Within PBEsol, monoclinic Ca₄MnFeN₄ in No. 8 (remark: not the ground state) is found to have a mixing energy relative to Ca₂FeN₂ and Ca₂MnN₂ in the C2/m structure of -0.779 meV atom⁻¹, a Poisson's ratio (Hill) of 0.260, a polycrystalline longitudinal elastic wave velocity vl of 6.356 km/s, a vt (polycrystal) of 3.620 km/s and a Debye temperature derived from elastic moduli of 488.0 K.